First-principles data

TS for the homogeneous vapor-phase exchange of ligands that converts WHBr4 and BH3 into WH2Br3 and BH2Br, S = 1/2 pathway, step 2/2 by ωB97X-V => net spin population on the first reactant's atoms 0.99
product-side complex on the gas-phase ligand-exchange pathway from IrF6 + In(CH3)3 to Ir(CH3)F5 + In(CH3)2F, on the quartet potential energy surface by ωB97X-D3(BJ) => net spin population on the first reactant's atoms 2.03
the reactant complex of the gas-phase ligand exchange NiCl2 + AlH(CH3)2 → NiHCl + Al(CH3)2Cl, triplet by ωB97X-D3(BJ) => net spin population on the first reactant's atoms 1.89